| Crystal | Case | Functional | Remark | Arrhenius E_des for intact molecular desorption at 400 °C [eV] | log10 of the rate coefficient for molecular desorption in s⁻¹ at 250 °C | log10 of the rate coefficient for molecular desorption in s⁻¹ at 400 °C | log10 of the rate coefficient for molecular desorption in s⁻¹ at 550 °C |
|---|---|---|---|---|---|---|---|
| amorphous HfO2 with 6.7 F per nm² | MoO2Cl2 adsorbed on a full inhibitor layer of (dimethylamino)trimethylsilane (bound by SiMe3(NMe2) + F* → C2H6N* + SiC3H9F; 2.5 per nm²), less one molecule per cell,, 1.19 nm² cell | transition-state theory on HSE06-D3(BJ)//r2SCAN+rVV10 | not checked against measurements; one patch of a glass that a learned potential made; the slab has a lower form; with estimated vibrations | 1.41 | 4.5 | 7.5 | 9.4 |